DFT results

| compound | system | method | remark | result |
|---|---|---|---|---|
| a free-standing (100) film of 6 cation layers cut from antipolar orthorhombic (Pbca) ZrO2 | indexed on a 10.1 × 5.3 × 5.1 Å cell, with 1 H2O taken up on each face per 27 Å² cell | r²SCAN+rVV10 | not checked against measurements | surface relaxation of the metal-layer spacing d_1,2 compared with the bulk crystal (first layer outermost, mean of both surfaces) -0.3 %; surface relaxation of the metal-layer spacing d_2,3 compared with the bulk crystal (first layer outermost, mean of both surfaces) 0.1 %; surface relaxation of the metal-layer spacing d_3,4 compared with the bulk crystal (first layer outermost, mean of both surfaces) -0.2 % |
| gas-phase reaction PCl → P + Cl | - | ωB97M-V//PBE0-D3(BJ) | unsure, as CCSD(T) disagrees | BDE at 298 K 335.5 kJ mol⁻¹; reaction Gibbs energy, Δ_rG, at T = 298 K and p = 1 bar 308 kJ mol⁻¹; reaction Gibbs energy, Δ_rG, at T = 500 K and p = 1 bar 289 kJ mol⁻¹; reaction Gibbs energy, Δ_rG, at T = 700 K and p = 1 bar 270 kJ mol⁻¹ |
| amorphous TiO₂ with 4.1 OH/nm² | reaction O-[C6H11]* + MoO2Cl2 → O-MoOCl2(O[C6H11])* at a full inhibitor layer of 3-hexyne (bound by hexyne + H* → C6H11*; 2.7 per nm²), 1.46 nm² cell | optB88-vdW//r²SCAN+rVV10 | not checked against measurements; an unconfirmed saddle; one patch of a glass that a learned potential made | E_TS relative to the separated reactants 0.30 eV; energy barrier with respect to the adsorbed state 0.99 eV |
| (0001)-oriented wurtzite-phase ZnO, surface-hydroxylated to 5.6 bridging OH groups/nm² | surface O atom (bonded to H and 2 Zn; accepting an H bond from O; 0.1 Å above the adsorbate-free surface's top heavy atom) beside the adsorbed product of the step O-H* + Hf(NMe2)4 → O-Hf(NMe2)3* + HNMe2, coverage 0.92 per nm² | r²SCAN ΔSCF on r²SCAN+rVV10 geometries | its lab check passed, but had no case like this; the slab has an unscreened polarization field; the product may have lower forms | final-state (screening) contribution to the O 1s binding energy shift from the substrate line 0.98 eV |
| the gas-phase dissociative ionization e⁻ + WCl3Br2 → WCl2Br2 + Cl⁺ + 2 e⁻ | - | PBE0-D3(BJ)//ωB97X-D3(BJ) | not checked against measurements | minimum energy thermochemically required for the reaction at 0 K 15.71 eV |
| t-Hf₀.₅Zr₀.₅O₂:Er (P42/nmc) with 18.8% Er on the cation sublattice and 4.69% charge-compensating V_O on the O sublattice | stress-free, one quasi-random Hf13Zr13Er6O61 cell | GGA-PBEsol | not checked against measurements; the tetragonal cell is distorted, and is tetragonal only on average; nearer to cubic than to tetragonal | shortest edge length of the pseudo-cubic unit cell 5.112 angstrom; middle pseudocubic lattice parameter 5.121 angstrom; longest pseudocubic axis 5.122 angstrom |
| ZnO (P63mc) with Si on 2.78% of the Zn sites (1.2×10²¹ cm⁻³) | periodic array of neutral dopants, at the undoped r2SCAN lattice, no spin-orbit coupling | r²SCAN | the same calculation in HSE06 missed its lab check | calculated band gap change of the undoped host at the same electron concentration in a jellium background -0.050 eV; increase in the optical gap ΔE_g,opt (undoped host, equal electron density in jellium) 1.854 eV; optical effective mass of the undoped host with the same number of electrons added in a jellium background 0.565 m_e; unscreened free-carrier plasma energy of the undoped crystal with as many electrons and a uniform neutralising background 2.40 eV |
| CF₃ on amorphous HfO₂ with 6.7 OH/nm² | coverage 0.84 per nm², intact | r²SCAN+rVV10 | one small patch, and a learned potential made the glass | net atoms-in-molecules (Bader) charge on the adsorbate 0.49 e; ΔE_vac on adsorption 0.21 eV; adsorbate spin magnetic moment from Hirshfeld partitioning (absolute value) 0.00 Bohr magnetons |
| polar Pca2₁ HfO₂ containing Gd on 6.25% of cation sites together with compensating O-site vacancies on 1.56% of O sites | (111) film at 0% biaxial strain, one quasi-random Hf30Gd2O63 cell, single domain, axis 1 the long one and 3 along the polarization as counted from fluorite | r²SCAN+rVV10 | not checked against measurements | C44 92 GPa; C55 86 GPa; C66 124 GPa |
| thermally activated (plasma-free) ALD of CoSi on CoSi(100) exposing both Co and Si, half-cycles in the order CoH(PF₃)₄, SiH₂I₂ | doses: 10 Pa for 2 s then 100 Pa for 10 s, with 5 s purges | a mean-field microkinetic model on rev-vdW-DF2 (worse than guessing on published processes) | this model missed its lab check; growth from the precursor alone may be false; no growth of CoSi, with solid SiP favoured; that may be false, as this functional puts deposition too far uphill; not yet steady | net growth per cycle (GPC) of Co at 300 °C 0.00 atoms/nm²; net growth per cycle (GPC) of Si at 300 °C 0.00 atoms/nm²; net growth per cycle (GPC) of Co at 400 °C 0.00 atoms/nm²; net growth per cycle (GPC) of Si at 400 °C 0.0080 atoms/nm² |
| nonpolar o-phase (Pbcn) Hf₀.₅Zr₀.₅O₂ (001) film with 2 layers of metal ions and vacuum on both sides | indexed on a 5.0 × 5.7 × 5.2 Å cell, Hf and Zr in alternate planes, bare | r²SCAN+rVV10 | not checked against measurements; the film left that phase as it relaxed, and what it became depends on the search | average bond length d_avg of surface O coordinated to 2 metal atoms 2.03 angstrom; mean net Bader charge of surface O coordinated to 2 metal atoms -1.30 e; average bond length d_avg of surface O coordinated to 3 metal atoms 2.06 angstrom; mean net Bader charge of surface O coordinated to 3 metal atoms -1.30 e |
| polar orthorhombic (Pca21) HfO2 with Ce on 12.5% of the cation sites, with the dopants filling adjacent cation planes in turn, normal to the polar phase's b axis | stress-free, Hf28Ce4O64 cell | r²SCAN+rVV10 | - | effective coordination number of cerium 6.8; mean interatomic distance from Ce to its bonded neighbors 2.272 angstrom; effective coordination number of hafnium 6.8; mean interatomic distance from Hf to its bonded neighbors 2.135 angstrom; effective coordination number of oxygen 3.4; mean interatomic distance from O to its bonded neighbors 2.147 angstrom |
| fluorinated α-Al2O3(0001), with 15.3 F per nm² | reaction AlCl* + F* + HCl(g) → AlCl2* + HF(g) at a top Al atom (originally bonded to 3 O and 3 F), 1.37 nm² cell | HSE06-D3(BJ)//r²SCAN+rVV10 | not checked against measurements; a state may be metastable | ligand uptake energy (negative = exothermic) 1.12 eV |
| bare Ru(0001) | C atom (bonded to 3 H and Al, and to Ru of the surface; C-Al 2.01 Å, C-surface Ru 2.54 Å; one of 2 alike) of intact adsorbed AlMe3, coverage 0.99 per nm² | RPBE ΔSCF on r²SCAN+rVV10 geometries | its lab check passed, but had no case like this; at best metastable, as a reacted form is lower | carbon 1s electron binding energy below the Fermi level after calibration against a single experimental peak 283.49 eV |
| gas-phase dissociative ionization e⁻ + GaMe2(NHMe) → GaMe2⁺ + NHMe + 2 e⁻ | - | CCSD(T)//ωB97X-D3(BJ) | not checked against measurements | minimum energy thermochemically required for the reaction at 0 K 9.75 eV |
| single Co adatom on free-standing monolayer h-BN with one B monovacancy under 2% biaxial tensile strain | - | HSE06+rVV10 on r²SCAN+rVV10 geometries | the same calculation in r2SCAN+rVV10 missed its lab check | binding energy at the global-minimum site with respect to the free atom, positive if bound 7.91 eV; energy at the top of the pass-through barrier, relative to the atom far from the sheet -7.78 eV; energy at the global minimum site vs. adatom on the pristine sheet -7.59 eV; energy at the top of the pass-through path measured from the adatom state on the pristine monolayer -7.46 eV |